Compound & Case & Method & Remark & Result \\
\hline
H at an interstitial site in amorphous In-Si-Zn oxide (In:Si:Zn = 3:1:2 at. ratio) & realization no. 2 of the 145-atom cell, electron chemical potential at the CBM, atomic reference ½H$_{2}$ & HISS & a learned potential made the glass; not checked against measurements; includes a lasting rearrangement of the glass & energy of formation at the most favourable site as a hydroxyl group with two neighbouring trapped electrons (charge -1) -0.34 eV \\
interstitial H in amorphous Sn-Zn oxide (Sn:Zn = 1:1) & 155-atom sample no. 6, Fermi level at the conduction band minimum, against ½H2 & HSE06 (relaxed in HSE06) & a learned potential made the glass; not checked against measurements & formation energy E^f[X^q] of the lowest-energy site, q = +1 -1.17 eV; formation energy E$_{f}$ at the most favorable site for charge -1, with the -1 state restricted to the hydride 0.93 eV \\
H at an interstitial site in amorphous In-Sn-Zn oxide (In:Sn:Zn = 1:1:1 at. ratio) & realization no. 5 of the 150-atom cell, electron chemical potential at the CBM, atomic reference ½H$_{2}$ & HISS & a learned potential made the glass; not checked against measurements; includes a lasting rearrangement of the glass & energy of formation at the most favourable site as a hydroxyl group with two neighbouring trapped electrons (charge -1) -0.67 eV \\
interstitial H in amorphous In-Zn oxide (In:Zn = 1:1) & 162-atom sample no. 5, Fermi level at the conduction band minimum, against ½H2 & hybrid DFT (HSE06) & a learned potential made the glass; not checked against measurements; includes a lasting rearrangement of the glass & energy of formation at the most favourable site as a hydroxyl group with two neighbouring trapped electrons (charge -1) 0.31 eV \\
interstitial H in amorphous SnO2 & 156-atom sample no. 4, Fermi level at the conduction band minimum, against ½H2 & DD-PBE0 & a learned potential made the glass; not checked against measurements & formation energy E^f[X^q] of the lowest-energy site, q = +1 -1.64 eV; formation energy E$_{f}$ at the most favorable site for charge -1, with the -1 state restricted to the hydride 0.08 eV \\
interstitial H in amorphous In2O3 (in cells of 150 atoms) & realization no. 1 of the 150-atom cell, electron chemical potential at the CBM, atomic reference ½H$_{2}$ & DFT (r2SCAN) & a learned potential made the glass; not checked against measurements & formation energy E^f[X^q] of the lowest-energy site, q = +1 -1.76 eV; formation energy E$_{f}$ at the most favorable site for charge -1, with the -1 state restricted to the hydride 1.44 eV \\
H interstitial in amorphous In-Mg-O (In:Mg = 5:1) & realization no. 4 of the 145-atom cell, electron chemical potential at the CBM, atomic reference ½H$_{2}$ & HSE06 (relaxed in HSE06) & a learned potential made the glass; not checked against measurements; includes a lasting rearrangement of the glass & energy of formation at the most favourable site as a hydroxyl group with two neighbouring trapped electrons (charge -1) 0.35 eV \\
H at an interstitial site in amorphous In-Hf-Zn oxide (In:Hf:Zn = 3:1:2 at. ratio) & realization no. 5 of the 145-atom cell, electron chemical potential at the CBM, atomic reference ½H$_{2}$ & DFT (r2SCAN) & a learned potential made the glass; not checked against measurements; includes a lasting rearrangement of the glass & energy of formation at the most favourable site as a hydroxyl group with two neighbouring trapped electrons (charge -1) -0.12 eV \\